Computed values

At the PET-OMat-S (machine-learned potential) level, GaAl3N3P [Amm2] shows a mean atomic volume of 13.0 Å³ per atom.
At the HSE level, CrAuSe4 [P2/m] shows a mean atomic volume of 22.7 Å³ per atom.
According to DFT-LDA, Y3Ru2Au [P4/mmm] has an average DOS within approximately ±0.2 eV of the Fermi level of 0.500 states/eV per atom.
At the WC level, CaFeO2 [P4/mmm] shows an average DOS within approximately ±0.2 eV of the Fermi level of 0.464 states/eV per atom, a ⟨vF⟩ of 3.565 10⁵ m/s, a spin polarization near the Fermi level of -61.65 % and a largest atomic spin magnetic moment of 2.722 μ_B.
According to GGA-PBEsol, ordered Sn0.375Si0.125Ge0.5 [Amm2] (+1% biaxial strain in the (100) plane, other dimensions held) (remark: without LO-TO splitting) has a highest optical phonon frequency at Γ of 325 cm⁻¹.
At the Stillinger-Weber (force field) level, Cd2HgZn2Te5 [R3m] shows a second-order elastic constant C44 of 15.32 GPa, a Poisson's ratio (Voigt–Reuss–Hill average) of 0.324, a polycrystalline longitudinal elastic wave velocity vl of 3.394 km/s, a speed of sound (shear waves, polycrystal) of 1.733 km/s and a θD^el of 183.0 K.
At the r²SCAN level, InS [Pnnm] shows a total (electronic + ionic) dielectric constant of 13.6.
At the DFT-LDA level, In2Ga2AsSb2P [Pm] (remark: doubtful: it includes the strain energy of another functional's geometry) shows a ΔHf of -0.12 eV per atom.